DFT results

Compound & Symmetry & Case & Functional & Total magnetic moment per cell [Bohr magnetons] & Largest single-site spin moment (m_max) [Bohr magnetons] \\
\hline
CaY2O4 & Fd-3m, cubic & substitutional lead impurity at the yttrium site, 1/16 substitution & optB88-vdW & 1 & 0.218 \\